r2SCAN+U+rVV10 run on KBiVBr₆ in P3̄1c, No. 163 finished: in-plane (ab) electron effective mass = 7.7 m_0, effective mass of electrons along the crystallographic c axis = 7.0 m_0
r2SCAN+rVV10 run on BaSc₂Se₄ in Cmcm, No. 63 finished: absolute value of eQV_zz/h at the scandium nucleus = 15.4 MHz, highest Sc NQR frequency = 3.26 MHz
r2SCAN run on Y₆Si₂AsSe₃ in C2/m, No. 12 finished: average partial charge on yttrium by Bader partitioning = 1.77 e, average partial charge on silicon by Bader partitioning = -2.12 e, average partial charge on arsenic by Bader partitioning = -1.90 e, average partial charge on selenium by Bader partitioning = -1.49 e
r2SCAN run on Ba₄Zn₂Si₂₁ in Ama2, No. 40 finished: formation energy from the elements = -0.22 eV/atom
r2SCAN run on La₄IrAg in F4̄3m, No. 216 finished: shortest La–Ir bond length = 2.92 Å, smallest silver–silver separation d_min = 3.17 Å, shortest La–Ag bond length = 3.44 Å
r2SCAN+rVV10 run on Ca2LaBi5 in I4/mmm finished: volume per atom = 30.8 A^3/atom
r2SCAN run on ZrNbZn₄ in F4̄3m, No. 216 finished: shear modulus μ = 76.3 GPa, Young's modulus = 192 GPa, Poisson's ratio = 0.26, mass per unit volume = 7.88 g cm⁻³, hydrostatic bulk modulus = 131 GPa, AU = 0.02
r2SCAN run on KHf(CO₃)(PO₄) in P2₁, No. 4 finished: average partial charge on potassium by Bader partitioning = 0.91 e, average partial charge on hafnium by Bader partitioning = 2.81 e, average partial charge on carbon by Bader partitioning = 2.31 e, average partial charge on phosphorus by Bader partitioning = 3.92 e, average partial charge on oxygen by Bader partitioning = -1.42 e
r2SCAN run on Nb₂Pd₃Cu in P4/mmm, No. 123 finished: absolute value of eQV_zz/h at the copper nucleus = 0.647 MHz, highest Cu NQR frequency = 0.324 MHz
r2SCAN run on Rb₄PuO₅ in I4, No. 79 finished: ΔE_hull = 20 meV per atom, atomisation energy per atom = 4.16 eV/atom, mass per unit volume = 5.29 g cm⁻³, spin-orbit-corrected formation energy per atom = -2.167 eV/atom
r2SCAN run on Pu(BH₄)₂ in R3̄m, No. 166 finished: orbital-resolved DOS at EF for Pu 6d (eV⁻¹ per Pu atom) = 0.026, orbital-resolved DOS at EF for Pu 5f (eV⁻¹ per Pu atom) = 0.16, orbital-resolved DOS at EF for B 2p (eV⁻¹ per B atom) = 0.008, orbital-resolved DOS at EF for H 1s (eV⁻¹ per H atom) = 0.001
r2SCAN+rVV10 shifted to the HSE06 gap run on K2PbNp3S8 in R3m finished: no(589 nm) = 2.57, nc(589 nm) = 2.32